Calculated properties

| Compound | Case | Functional | Remark | Minimum segregation energy over all sites, relative to a substitutional site in bulk Mo (negative if bound) [eV] |
|---|---|---|---|---|
| Be at the Σ5 (310)[001] symmetric tilt grain boundary in bcc Mo | one solute atom per 0.78 nm² | RPBE | the same calculation in r2SCAN missed its lab check | -1.06 |